bare TiN(100), reaction [C8H17O3P]H* + MoO2Cl2 → [C8H17O3P]MoOCl2(OH)* at a full inhibitor layer of octylphosphonic acid (bound by OctPO3H2 → PC8H18O3* + ½ H2; 5.0 per nm²), less one molecule per cell,, 1.78 nm² cell | rev-vdW-DF2//r2SCAN+rVV10 (remark: not checked against measurements; its electronic state is in doubt) | adsorbed-product state energy with respect to the isolated reactants -1.13 eV
0.50 ML O/W(110) in the (2×1) phase (3-fold hollow sites), reaction HfCl4 → HfCl3* + Cl* at a full inhibitor layer of aniline (bound by aniline → C6H6N* + ½ H2; 3.5 per nm²), less one molecule per cell,, 1.70 nm² supercell | optB88-vdW//r2SCAN+rVV10 (remark: not checked against measurements) | adsorbed-product state energy with respect to the isolated reactants -1.33 eV
bare Mo(110) surface, reaction InCp → In* + C5H5* (InCp = (cyclopentadienyl)indium) at a full inhibitor layer of (dimethylamino)trimethylsilane (bound by SiMe3(NMe2) → SiC5H14N* + ½ H2; 2.0 per nm²), 1.54 nm² supercell | optB88-vdW//r2SCAN+rVV10 (remark: not checked against measurements; the inhibitors move aside, over an unknown barrier) | adsorbed-product state energy with respect to the isolated reactants -1.62 eV
bare C54 TiSi2(001) surface, reaction C4H9S* → C4H9* + S* at a full inhibitor layer of butanethiol (bound by BuSH → C4H9S* + H*; 5.1 per nm²), 1.57 nm² supercell | r2SCAN+rVV10 (remark: this method missed its lab check on layers' densities and losses; the products may lie far above their lowest places; the slab has a lower form) | ΔE_rxn (adsorbed products) 0.55 eV
amorphous HfO2 with 6.7×10¹⁴ OH/cm², reaction O-[C3H9Si]* + LaCp3 → O-La(C5H5)2* + [C3H9Si]C5H5 (LaCp3 = tris(cyclopentadienyl)lanthanum) at a full inhibitor layer of (dimethylamino)trimethylsilane (bound by SiMe3(NMe2) + H* → SiC3H9* + C2H7N; 2.5 per nm²), less one molecule per cell,, 1.19 nm² supercell | rev-vdW-DF2//r2SCAN+rVV10 (remark: not checked against measurements; one patch of a glass that a learned potential made) | adsorbed-product state energy with respect to the isolated reactants -0.25 eV | E(separated products) − E(separated reactants) 0.17 eV
(101) face of α-cristobalite (SiO2) bearing 4.9 silicon–hydrogen bonds per square nanometer, reaction Mo(CO)6 → Mo(CO)5* + CO, 1.63 nm² supercell | r2SCAN+rVV10 (remark: not checked against measurements) | adsorbed-product state energy with respect to the isolated reactants 0.84 eV | E(separated products) − E(separated reactants) 0.97 eV | desorption energy E_des of the gas-phase product 0.12 eV
bare Pt(111) surface, reaction C4H10O3P* → C4H9O3P + H* at a full inhibitor layer of butylphosphonic acid (bound by BuPO3H2 → PC4H10O3* + ½ H2; 4.8 per nm²), 1.67 nm² supercell | r2SCAN+rVV10 (remark: this method missed its lab check on layers' densities and losses; other bonds change too; the reference surface relaxed to a lower form) | reaction energy including product desorption 3.19 eV | desorption energy E_des of the gas-phase product 2.68 eV
amorphous MoO3 with 4.1 OH/nm² (model of the native oxide on Mo), reaction O-H* + Ru(EtCp)2 → O-Ru(EtCp)* + EtCpH (Ru(EtCp)2 = bis(ethylcyclopentadienyl)ruthenium) at a full inhibitor layer of acetic acid (bound by AcOH + OH* → C2H3O2* + H2O; 4.1 per nm²), less one molecule per cell,, 1.46 nm² supercell | optB88-vdW//r2SCAN+rVV10 (remark: not checked against measurements; a structure isn't fully relaxed; one patch of a glass that a learned potential made; the reference layer relaxed to a lower form) | adsorbed-product state energy with respect to the isolated reactants -0.40 eV | E(separated products) − E(separated reactants) 1.23 eV
amorphous Al2O3 with 7.2 F per nm², reaction Ru(EtCp)2 → Ru(EtCp)* + EtCp* (Ru(EtCp)2 = bis(ethylcyclopentadienyl)ruthenium), 1.11 nm² cell | optB88-vdW//r2SCAN+rVV10 (remark: not checked against measurements; one patch of a glass that a learned potential made; the slab has a lower form) | adsorbed-product state energy with respect to the isolated reactants 1.55 eV
Si0.5Ge0.5(100)-(2×1), with one H on each dimer atom, reaction Ge-H* + SiH3Cl → Ge-SiH3* + HCl, 1.22 nm² cell | r2SCAN+rVV10 (remark: not checked against measurements; one random arrangement of the alloy) | adsorbed-product state energy with respect to the isolated reactants 0.33 eV | E(separated products) − E(separated reactants) 0.50 eV | desorption energy E_des of the gas-phase product 0.17 eV
bare Cu(111) surface, reaction HfCp(NMe2)3 → C11H22HfN3* + H* (by C-H scission; HfCp(NMe2)3 = (cyclopentadienyl)tris(dimethylamido)hafnium) at a full inhibitor layer of thiophene (bound by thiophene → C4H3S* + ½ H2; 4.7 per nm²), 1.48 nm² supercell | rev-vdW-DF2//r2SCAN+rVV10 (remark: not checked against measurements; a product has no bond to the surface, and might desorb) | adsorbed-product state energy with respect to the isolated reactants 0.84 eV
RuO2 (110), bare, reaction Hf(NMe2)4 → C8H23HfN4* + H* (by C-H scission; Hf(NMe2)4 = tetrakis(dimethylamido)hafnium), 1.18 nm² supercell | optB88-vdW//r2SCAN+rVV10 (remark: not checked against measurements; its electronic state is in doubt; r2SCAN+rVV10's magnetism here may be an artefact) | adsorbed-product state energy with respect to the isolated reactants -4.68 eV
β-Si3N4(0001) with 6.0 OH and 6.0 NH per nm², carrying the product of O-H* + Ru(EtCp)(dmpd) → O-Ru(EtCp)* + Hdmpd, reaction Ru(EtCp)* + H2 → RuH* + EtCpH, 1.50 nm² supercell | optB88-vdW//r2SCAN+rVV10 (remark: not checked against measurements; the reference surface relaxed to a lower form; the slab has a lower form) | adsorbed-product state energy with respect to the isolated reactants 0.16 eV
OH-terminated hexagonal La2O3(0001) at a coverage of 10.0 OH nm⁻², reaction MoCl5 → MoCl4* + Cl*, 1.20 nm² supercell | HSE06-D3(BJ)//r2SCAN+rVV10 (remark: not checked against measurements; other bonds change too; the slab has a lower form; the surface has many forms, and lower ones may exist) | adsorbed-product state energy with respect to the isolated reactants -4.92 eV
Cu2O(100) with 5.6 bridging OH per nm² (a model of copper's native oxide), carrying the product of O-H* + Ru(EtCp)(NC4H4) → O-Ru(EtCp)* + pyrrole, reaction Ru(EtCp)* + H2 → RuH* + EtCpH, 1.43 nm² supercell | HSE06-D3(BJ)//r2SCAN+rVV10 (remark: not checked against measurements; the precursor's own reaction is doubtful) | adsorbed-product state energy with respect to the isolated reactants 0.49 eV | E(separated products) − E(separated reactants) 3.08 eV | desorption energy E_des of the gas-phase product 2.59 eV
Si(100)-(2×1), with one H on each dimer atom, carrying the product of Si-H* + Ru(cymene)(chd) → Si-Ru(cymene)(chd·H)*, reaction Ru(cymene)(chd·H)* + H2 → Ru(chd·H)(H2)* + cymene (with further changes of bonds), 1.18 nm² supercell | HSE06-D3(BJ)//r2SCAN+rVV10 (remark: not checked against measurements; other bonds change too; the precursor's own reaction is doubtful) | E(separated products) − E(separated reactants) 0.23 eV
bare Ru(0001) surface, reaction Al(iBu)3 → Al(iBu)2* + iBu* (Al(iBu)3 = triisobutylaluminium) at a full inhibitor layer of (dimethylamino)trimethylsilane (bound by SiMe3(NMe2) → SiC5H14N* + ½ H2; 1.9 per nm²), less one molecule per cell,, 1.57 nm² supercell | rev-vdW-DF2//r2SCAN+rVV10 (remark: not checked against measurements) | adsorbed-product state energy with respect to the isolated reactants -2.38 eV